We ran DFT (PBEsol) on the band of the bend of CH bonded to two C and Ru (mixed with the Si-O stretch of OH bonded to Ru and Si; the 5th highest in wavenumber of 5 such; 6 modes per cell) at the reacting site after the step O-H* + RuCp2 → O-Ru(C5H5)* + CpH on (101)-oriented alpha-cristobalite SiO₂ with 4.9 Q3 Si-OH surface sites per nm² (1.6 nm² cell) (remark: such values missed their lab check in r2SCAN+rVV10; the product may have lower forms) and found that its harmonic band position averaged over modes with intensities as weights is 819 cm-1.